Simulation summary

| Formula | Space group | Case | Theory | Result |
|---|---|---|---|---|
| Sr4AgZn3 | Pmm2 | - | DFT (r2SCAN) | bandwidth of hyperbolic dispersion 0.00 eV; average interband ε₂ between 800 and 2500 nm 32 |
| PrCr2Al20 | Fd-3m | - | DFT (r2SCAN) | mean net atomic charge of Pr from Bader analysis 1.13 e; mean net atomic charge of Cr from Bader analysis -1.46 e; mean net atomic charge of Al from Bader analysis 0.09 e |
| HfTiCo2Sb2 | Pm | Mössbauer hyperfine parameters of 121Sb | DFT (r2SCAN) | average isomer shift relative to InSb 3.05 mm/s |
| CsLuAgSe3 | Cmcm | - | r2SCAN+rVV10 | cell volume per atom 28.7 A^3/atom |
| HfZrZn2 | Fm-3m | - | DFT (r2SCAN) | CIELAB lightness 80; CIELAB a* (+ red, − green) -2; b* 2; C* (CIELAB color) 2 |
| Rb3DyTm2O6 | C2/m | - | DFT (r2SCAN) | ΔE(VB1–VB2) 0.00 eV |
| Mg2GaAs | Cm | - | DFT (r2SCAN) | mean net atomic charge of Mg from Bader analysis 1.58 e; mean net atomic charge of Ga from Bader analysis -0.71 e; mean net atomic charge of As from Bader analysis -2.46 e |
| Th2Al2Se | R-3m | - | r2SCAN+rVV10 | formation energy from the elements -0.99 eV/atom |
| Cr2PaNpO8 | C2 | - | r2SCAN+U | m_h* (9° from c*) 2.2 m_e; hole effective mass at 9° from the a axis 2.9 m_e; hole effective mass along b 4.0 m_e |
| AgPd2Rh3Se8 | R3m | - | DFT (r2SCAN) | electric field gradient V_zz at Ag -1.66 ×10²¹ V/m²; η of the EFG at Ag 0.00; electric field gradient V_zz at Rh -3.23 ×10²¹ V/m²; η of the EFG at Rh 0.17 |
| NaCrU2O8 | Cmmm | - | r2SCAN+U | saturation magnetic polarisation J_s 0.23 T |
| Tl5Se2Br | I4/mcm | - | r2SCAN+rVV10 | density of states effective mass for electrons 0.24 m_e; N_c at 300 K 2.9e+18 per cm³; gap to the next-higher conduction band 0.41 eV; m_h* 0.26 m_e; m_h* (DOS) 0.27 m_e; effective valence band density of states (300 K) 3.6e+18 per cm³ |
| TiV2 | P63/mmc | - | DFT (r2SCAN) | unscreened plasma frequency 2.59 eV; root-mean-square Fermi velocity 1.67 ×10⁵ m/s; electrical resistivity times electron MFP 13.4 ×10⁻¹⁶ Ω m²; minimum plasma energy ħω_p 2.11 eV; ω_p,max 2.80 eV; ρλ product along the best axis 11.4 ×10⁻¹⁶ Ω m² |
| TiVCAs | P-3m1 | - | DFT (r2SCAN) | wavelength at the reflectance minimum 430 nm; reflectance R(λ_dip) 40 % |
| Sr2Pd4SbAs3 | P-4m2 | - | DFT (r2SCAN) | formation energy from the elements -0.81 eV/atom |
| Ta12O29 | C2/m | - | DFT (r2SCAN) | g(E_F) 0.22 per eV per atom |
| CaRh2GaSi | I4mm | - | DFT (r2SCAN) | cell volume per atom 17.4 A^3/atom |
| Cs2SeCl6 | Fm-3m | - | r2SCAN+rVV10 | ΔE(VB1–VB2) 0.32 eV |
| Rb3ScSb2 | Ibam | - | r2SCAN+rVV10 | formation energy from the elements -0.76 eV/atom |
| Sc2ZrRh3 | Cmmm | - | DFT (r2SCAN) | absolute value of the nuclear quadrupole coupling constant of zirconium 3.22 MHz; highest Zr NQR frequency 0.960 MHz |
| C16H15N3 | P-1 | - | r2SCAN + SOC | spin-orbit-induced spin splitting in the valence band 0.00 meV; α (VB spin splitting) 0.00 eV Å; conduction-band spin splitting 0.00 meV; spin-splitting coefficient α for conduction electrons 0.00 eV Å |
| LaGaSe2 | Pm | - | r2SCAN+rVV10 | occupation n_4p per Se atom 4.5; occupied Se 4p band centre relative to the VBM -3.17 eV |
| K2TiW3O12 | R-3m | - | DFT (r2SCAN) | atomization energy per atom with SOC 6.02 eV/atom |
| Hf2Nb2Pd | I4/mmm | - | DFT (r2SCAN) | average atomic basin volume of hafnium from Bader analysis 16.1 Å^3; average atomic basin volume of niobium from Bader analysis 19.3 Å^3; average atomic basin volume of palladium from Bader analysis 22.6 Å^3 |
| RuSi64 | P-43m | - | DFT (r2SCAN) | band gap pressure coefficient -22.1 meV/GPa; theoretical band gap volume deformation potential 2.15 eV; K 97.6 GPa |
| La3Cu2AmO8 | P4mm | - | r2SCAN+U | average atomic basin volume of lanthanum from Bader analysis 17.7 Å^3; average atomic basin volume of copper from Bader analysis 12.4 Å^3; average atomic basin volume of americium from Bader analysis 16.4 Å^3; average atomic basin volume of oxygen from Bader analysis 12.7 Å^3 |
| C3H9Al3NO14P3 | Cc | - | r2SCAN+rVV10 | minimum H–O interatomic distance 0.97 angstrom; minimum H–C interatomic distance 1.09 angstrom; minimum C–O interatomic distance 1.26 angstrom; minimum N–C interatomic distance 1.31 angstrom; minimum P–O interatomic distance 1.50 angstrom; minimum Al–O interatomic distance 1.71 angstrom |
| MnCuAl2 | P4/mmm | - | DFT (r2SCAN) | mean combined spin moment of each Mn atom and the polarization it induces 2.82 μ_B |
| TmTi2Ga4 | I4/mmm | - | DFT (r2SCAN) | absolute value of the nuclear quadrupole coupling constant of gallium 28.0 MHz; highest Ga NQR frequency 14.3 MHz |
| LiEu2H4 | I4/mmm | - | DFT (r2SCAN) | formation energy from the elements -0.56 eV/atom |
| Pt2CuSn | Pmmn | - | DFT (r2SCAN) | reflectivity (450 nm) 45 %; reflectivity (550 nm) 50 %; reflectivity (633 nm) 55 %; reflectivity (650 nm) 56 % |
| MgFeAlO4 | P4122 | - | r2SCAN+U | mean net atomic charge of Mg from Bader analysis 1.75 e; mean net atomic charge of Fe from Bader analysis 1.92 e; mean net atomic charge of Al from Bader analysis 2.59 e; mean net atomic charge of O from Bader analysis -1.56 e |